amorphous oxide of In and Zn in the atomic ratio 1:5, Zn atom (bonded to 4 O; 2.44 Å from the defect) at an O vacancy holding two H (charge 0; as two H on metals; the missing O was bonded to 4 Zn; nearest metals Zn at 1.9 Å, Zn at 1.9 Å, Zn at 2.3 Å, Zn at 2.4 Å and Zn at 3.1 Å) / r²SCAN (remark: not checked against measurements; a learned potential made the glass; with the core hole its sign may differ) / initial-state Zn 1s binding-energy shift (relative to its element's mean in the defect-free film): 0.10 eV / initial-state Zn 1s binding-energy shift (relative to the same atom without the defect): -0.01 eV
corundum (aluminum oxide), hydrogen–hafnium complex (Hᵢ–Hf_Al), total spin moment of 0 μB in the 0 charge state and 1 μB in the -1 charge state / HSE / transition level above valence band (0/-1): 7.54 eV / transition level below conduction band (0/-1): 0.58 eV
rutile germania (#136), platinum substitutional on germanium, each chemical potential set to the energy per atom of the pure element / r2SCAN with HSE06 band edges (remark: not checked against measurements) / formation energy with Fermi level in mid gap: 3.81 eV / most stable charge with Fermi level in mid gap: 0.00 e
aqueous equilibrium [SiO(OH)₃]⁻ + C₉H₇NO ⇌ [Si(C₉H₆NO)(OH)₄]⁻, ligand, in any protonation state: 8-hydroxyquinolinate / ωB97M-V/SMD//B3LYP-D4 with 12 explicit outer waters (remark: not checked against measurements, and ωB97M-V/SMD's mean absolute error on binding constants is 2.5 log units) / log10 of the equilibrium constant at 25 °C: -1.7 / standard Gibbs energy of reaction at 25 °C: 9.9 kJ/mol
gaseous TiI4, name: titanium tetraiodide / G0W0@ωB97X-D3(BJ)//ωB97X-D3(BJ) (remark: not checked against measurements) / binding energy of occupied level 1 (counted from the highest, with levels of like energy grouped): 9.5 eV / binding energy of occupied level 2 (counted from the highest, with levels of like energy grouped): 10.7 eV / binding energy of occupied level 3 (counted from the highest, with levels of like energy grouped): 10.9 eV / binding energy of occupied level 4 (counted from the highest, with levels of like energy grouped): 11.1 eV / binding energy of occupied level 5 (counted from the highest, with levels of like energy grouped): 12.1 eV / binding energy of occupied level 6 (counted from the highest, with levels of like energy grouped): 21.0 eV
4H-SiC (P63mc), Al on Si's site next to a vacancy of C, on the hexagonal site of C and the quasi-cubic site of Si, net spin 1 μB at charge 0 and 0 μB at charge -1 / HISS + one-dimensional multiphonon theory with HSE06 coupling (remark: the spin is unsure; such values missed their lab check badly, and real capture can be far faster) / direct multiphonon capture cross-section at 300 K (electron capture at charge 0): 1.1e-14 cm²
Pca2₁ ZrO₂ with 6.25% Nd on cation sites, compensated by vacancies on 1.56% of O sites, in-plane lattice fixed to the polar phase's (001) plane at 0% biaxial strain, most stable orientation of this phase, one Zr₃₀Nd₂O₆₃ special quasirandom structure / LDA (remark: not checked against measurements) / shortest edge of the pseudocubic cell: 5.039 Å / middle edge of the pseudocubic cell: 5.069 Å / longest edge of the pseudocubic cell: 5.234 Å
near-interface Si vacancy, HfO₂/SiO₂ on (110) Si, 2.8 Å inside the Si from Si/SiO₂ interface 1 (top (110) face of Si), site with 4 bonds to Si / HISS (remark: one site in one model; one charge is only metastable; includes a wider rearrangement of the stack; the same calculation in HSE06 missed its lab check) / transition level above valence band of Si (+1/0): -0.10 eV